r2SCAN gives TiNbAs (Pnma) a net magnetic moment of 0.0 μB per atom.
r2SCAN+rVV10 predicts that ScNbN2 (P4/mmm) has a net magnetic moment of 0.0 μB per atom.
r2SCAN predicts that Zr3Co (Cmcm) has a net magnetic moment of 0.0 μB per atom.
B3LYP gives Pb8ZrTi15O48 (Cm) a net magnetic moment of 0.0 μB per atom.
r2SCAN+rVV10 predicts that hafnium triselenide (HfSe3) (P2_1/m) has a net magnetic moment of 0.0 μB per atom.
HSE06+D3 gives Cs4Sb2O5 (Cm) a net magnetic moment of 0.0 μB per atom.
HSE06 gives half-Heusler LiMgSb (F-43m) a net magnetic moment of 0.0 μB per atom.
r2SCAN+rVV10 gives KCd2Sb2 (I4/mmm) a net magnetic moment of 0.0 μB per atom.
HSEsol gives Pb7CuSn24Te32 (Cm) a net magnetic moment of 0.0 μB per atom.
r2SCAN+rVV10 predicts that HgPb7 (Fm-3m) has a net magnetic moment of 0.0 μB per atom.
HSEsol gives Ba16ThTi7Se32 (Cm) a net magnetic moment of 0.0 μB per atom.
r2SCAN predicts that LiMn2N3 (Cmc21) has a net magnetic moment of 0.0 μB per atom.
PBE0 predicts that SrZrSi2O7 (P21/c) has a net magnetic moment of 0.0 μB per atom.
r2SCAN predicts that ZnSnNb2O8 (P2) has a net magnetic moment of 0.0 μB per atom.
HSE06 predicts that CrTi2O5 (C2/c) has a net magnetic moment of 0.2 μB per atom.
r2SCAN+rVV10 predicts that In4SnSb4 (I4/m) has a net magnetic moment of 0.0 μB per atom.